compound & system & functional & remark & result \\
\hline
amorphous In-Ga-Zn oxide (In:Ga:Zn = 10:1:1) & O atom (neighbours Ga at 1.87 Å (which has 4 O), In at 2.09 Å (5 O), In at 2.10 Å (4 O); 2.35 Å from the defect) at an O vacancy (charge 0; the missing O was bonded to 3 In; nearest metals In at 1.7 Å, In at 2.1 Å, In at 2.1 Å, In at 3.1 Å and In at 3.6 Å) & r2SCAN with a full core hole & such values missed their lab check; a learned potential made the glass & shift of the onset of the O K-edge absorption (relative to the same atom without the defect) -0.44 eV; shift of the centroid of the O K-edge absorption (relative to the same atom without the defect) 0.00 eV \\
amorphous InGaZnO4 & O atom (of a hydroxyl; neighbours Ga at 1.89 Å (which has 4 O), Zn at 2.01 Å (5 O); H at 0.971 Å; 0.97 Å from the defect) at interstitial H (charge +1; as a hydroxyl; nearest metals Zn at 2.2 Å, Ga at 2.4 Å, In at 2.7 Å, Ga at 2.8 Å and In at 2.9 Å) & LAK with a full core hole on r2SCAN geometries & such values missed their lab check; a learned potential made the glass & shift of the onset of the O K-edge absorption (relative to the same atom without the defect) 1.58 eV; shift of the centroid of the O K-edge absorption (relative to the same atom without the defect) 0.58 eV \\
amorphous In-Ga-Zn-O (In:Ga:Zn = 1:1:2) & O atom (of a hydroxyl; neighbours Ga at 1.95 Å (which has 4 O), Zn at 2.01 Å (4 O), In at 2.35 Å (5 O); H at 0.981 Å; 0.98 Å from the defect) at interstitial H (charge +1; as a hydroxyl; nearest metals Ga at 2.5 Å, Zn at 2.6 Å, Zn at 2.6 Å, Ga at 2.7 Å and In at 2.7 Å) & LAK with a full core hole on r2SCAN geometries & such values missed their lab check; a learned potential made the glass & shift of the onset of the O K-edge absorption (relative to the same atom without the defect) 2.22 eV; shift of the centroid of the O K-edge absorption (relative to the same atom without the defect) 0.87 eV \\
amorphous indium zinc oxide with an atomic In:Zn ratio of 1:1 & O atom (neighbours Zn at 1.96 Å (which has 4 O), Zn at 2.02 Å (4 O), In at 2.26 Å (5 O), In at 2.27 Å (6 O); 2.52 Å from the defect) at an O vacancy (charge +2; the missing O was bonded to 2 In and 1 Zn; nearest metals In at 2.1 Å, Zn at 2.2 Å, In at 2.3 Å, Zn at 2.9 Å and In at 2.9 Å) & r2SCAN with half a core hole & such values missed their lab check; a learned potential made the glass & shift of the onset of the O K-edge absorption (relative to the same atom without the defect) -0.29 eV; shift of the centroid of the O K-edge absorption (relative to the same atom without the defect) -0.20 eV \\
amorphous In-Ga-Zn-O (In:Ga:Zn = 5:1:6) & hydroxyl's O at interstitial H (charge +1) & r2SCAN with half a core hole & such values missed their lab check; a learned potential made the glass; some sites include a lasting rearrangement of the glass & shift of the onset of the O K-edge absorption (relative to the same atom without the defect, mean over 16 sites) 2.16 eV; shift of the onset of the O K-edge absorption (relative to the same atom without the defect, lowest of 16 sites) 1.79 eV; shift of the onset of the O K-edge absorption (relative to the same atom without the defect, highest of 16 sites) 2.72 eV; scatter (1σ) of the shift of the onset of the O K-edge absorption (over 16 sites) 0.30 eV; shift of the onset of the O K-edge absorption (relative to the same atom without the defect, mean over the 8 sites where it's bonded to 2 In and 1 Zn) 2.19 eV; shift of the onset of the O K-edge absorption (relative to the same atom without the defect, mean over the 5 sites where it's bonded to 1 In and 2 Zn) 2.00 eV \\
amorphous indium gallium oxide with an atomic In:Ga ratio of 1:1 & O atom (of a hydroxyl; neighbours In at 2.13 Å (which has 6 O), In at 2.13 Å (5 O); H at 0.982 Å; 0.98 Å from the defect) at interstitial H (charge +1; as a hydroxyl; nearest metals Ga at 2.4 Å, In at 2.7 Å, In at 2.8 Å, Ga at 3.1 Å and Ga at 3.3 Å) & r2SCAN with half a core hole & such values missed their lab check; a learned potential made the glass & shift of the onset of the O K-edge absorption (relative to the same atom without the defect) 1.76 eV; shift of the centroid of the O K-edge absorption (relative to the same atom without the defect) 1.28 eV \\
amorphous In-Ga-Zn-O (In:Ga:Zn = 2:1:1) & O atom (of a hydroxyl; neighbours Zn at 2.01 Å (which has 4 O), In at 2.29 Å (6 O), In at 2.40 Å (5 O); H at 0.993 Å; 0.99 Å from the defect) at interstitial H (charge +1; as a hydroxyl; nearest metals Zn at 2.3 Å, Zn at 2.3 Å, In at 2.6 Å, Ga at 2.8 Å and In at 3.0 Å) & LAK with a full core hole on r2SCAN geometries & such values missed their lab check; a learned potential made the glass & shift of the onset of the O K-edge absorption (relative to the same atom without the defect) 1.81 eV; shift of the centroid of the O K-edge absorption (relative to the same atom without the defect) 1.32 eV \\
amorphous In-Ga-Zn oxide (In:Ga:Zn = 1:3:2) & O atom (of a hydroxyl; neighbours Ga at 1.89 Å (which has 4 O), Zn at 2.10 Å (4 O); H at 0.970 Å; 0.97 Å from the defect) at interstitial H (charge +1; as a hydroxyl; nearest metals Ga at 2.3 Å, Zn at 2.4 Å, Ga at 3.3 Å, Zn at 3.3 Å and Zn at 3.4 Å) & r2SCAN with half a core hole & such values missed their lab check; a learned potential made the glass & shift of the onset of the O K-edge absorption (relative to the same atom without the defect) 2.12 eV; shift of the centroid of the O K-edge absorption (relative to the same atom without the defect) 1.11 eV \\
amorphous In-Ga-Zn-O (In:Ga:Zn = 2:1:2) & O atom (neighbours Ga at 1.80 Å (which has 4 O), In at 2.11 Å (5 O), In at 2.17 Å (5 O); 1.6 Å from the defect) at an O vacancy (charge +2; the missing O was bonded to 2 In, 1 Ga and 1 Zn; nearest metals Zn at 2.0 Å, Ga at 2.4 Å, In at 2.4 Å, In at 2.4 Å and Zn at 3.2 Å) & LAK with a full core hole on r2SCAN geometries & such values missed their lab check; a learned potential made the glass; includes a lasting rearrangement of the glass & shift of the onset of the O K-edge absorption (relative to the same atom without the defect) 0.12 eV; shift of the centroid of the O K-edge absorption (relative to the same atom without the defect) -0.01 eV \\
amorphous In-Ga-Zn oxide (In:Ga:Zn = 1:2:1) & O atom (neighbours Ga at 1.87 Å (which has 4 O), In at 2.11 Å (5 O), In at 2.22 Å (6 O), In at 2.58 Å (4 O); 2.07 Å from the defect) at an O vacancy (charge 0; the missing O was bonded to 3 In and 1 Ga; nearest metals In at 1.3 Å, Ga at 2.0 Å, In at 2.4 Å, In at 2.5 Å and Zn at 3.1 Å) & r2SCAN with half a core hole & such values missed their lab check; a learned potential made the glass & shift of the onset of the O K-edge absorption (relative to the same atom without the defect) -0.21 eV; shift of the centroid of the O K-edge absorption (relative to the same atom without the defect) -0.06 eV \\
amorphous In-Ga-Zn-O (In:Ga:Zn = 1:1:4) & O atom (neighbours Ga at 1.86 Å (which has 4 O), Zn at 1.93 Å (4 O), In at 2.28 Å (5 O), In at 2.63 Å (4 O); 2.73 Å from the defect) at an O vacancy (charge 0; the missing O was bonded to 2 In and 2 Zn; nearest metals In at 1.8 Å, In at 2.2 Å, Zn at 2.4 Å, Zn at 3.0 Å and Zn at 3.4 Å) & r2SCAN with a full core hole & such values missed their lab check; a learned potential made the glass; it may ionize in a larger cell & shift of the onset of the O K-edge absorption (relative to the same atom without the defect) -0.66 eV; shift of the centroid of the O K-edge absorption (relative to the same atom without the defect) -0.46 eV \\
amorphous In-Ga-Zn-O (In:Ga:Zn = 1:3:6) & O atom (neighbours Zn at 1.88 Å (which has 4 O), Zn at 1.94 Å (3 O), In at 2.11 Å (5 O), Zn at 2.41 Å (5 O); 3.21 Å from the defect) at an O vacancy (charge 0; the missing O was bonded to 1 Ga and 3 Zn; nearest metals Zn at 1.5 Å, Zn at 1.6 Å, Zn at 1.9 Å, Ga at 2.6 Å and Zn at 3.1 Å) & LAK with a full core hole on r2SCAN geometries & such values missed their lab check; a learned potential made the glass; includes a lasting rearrangement of the glass & shift of the onset of the O K-edge absorption (relative to the same atom without the defect) -0.65 eV; shift of the centroid of the O K-edge absorption (relative to the same atom without the defect) -0.03 eV \\
amorphous In-Ga-Zn-O (In:Ga:Zn = 4:2:3) & O atom (of a hydroxyl; neighbours Zn at 1.97 Å (which has 4 O), In at 2.15 Å (5 O), Zn at 2.24 Å (4 O); H at 1.005 Å; 1.0 Å from the defect) at interstitial H (charge +1; as a hydroxyl; nearest metals Zn at 2.4 Å, In at 2.5 Å, Zn at 2.6 Å, In at 2.7 Å and Ga at 3.0 Å) & r2SCAN with a full core hole & such values missed their lab check; a learned potential made the glass & shift of the onset of the O K-edge absorption (relative to the same atom without the defect) 2.33 eV; shift of the centroid of the O K-edge absorption (relative to the same atom without the defect) 0.94 eV \\
amorphous In-Ga-Zn-O (In:Ga:Zn = 3:1:2) & O atom (of a hydroxyl; neighbours In at 2.20 Å (which has 6 O), In at 2.23 Å (6 O), In at 2.27 Å (5 O); H at 0.999 Å; 1.0 Å from the defect) at interstitial H (charge +1; as a hydroxyl; nearest metals In at 2.6 Å, In at 2.6 Å, In at 2.7 Å, Ga at 2.8 Å and Ga at 2.9 Å) & LAK with a full core hole on r2SCAN geometries & such values missed their lab check; a learned potential made the glass & shift of the onset of the O K-edge absorption (relative to the same atom without the defect) 2.61 eV; shift of the centroid of the O K-edge absorption (relative to the same atom without the defect) 1.12 eV \\
In2O3 with an amorphous structure & O atom (of a hydroxyl; neighbours In at 2.16 Å (which has 5 O), In at 2.33 Å (5 O), In at 2.34 Å (6 O); H at 0.967 Å; 0.97 Å from the defect) at interstitial H (charge +1; as a hydroxyl; nearest metals In at 2.7 Å, In at 2.7 Å, In at 2.7 Å, In at 2.8 Å and In at 2.9 Å) & LAK with a full core hole on r2SCAN geometries & such values missed their lab check; a learned potential made the glass & shift of the onset of the O K-edge absorption (relative to the same atom without the defect) 2.61 eV; shift of the centroid of the O K-edge absorption (relative to the same atom without the defect) 0.89 eV \\
amorphous In-Ga-Zn oxide (In:Ga:Zn = 5:1:3) & O atom (neighbours Ga at 1.86 Å (which has 4 O), Zn at 1.98 Å (4 O), In at 2.19 Å (6 O), In at 2.21 Å (5 O); 3.99 Å from the defect) at an O vacancy (charge 0; the missing O was bonded to 3 In and 1 Zn; nearest metals In at 1.7 Å, In at 1.9 Å, Zn at 2.2 Å, In at 2.7 Å and In at 3.5 Å) & r2SCAN with a full core hole & such values missed their lab check; a learned potential made the glass & shift of the onset of the O K-edge absorption (relative to the same atom without the defect) 0.17 eV; shift of the centroid of the O K-edge absorption (relative to the same atom without the defect) -0.24 eV \\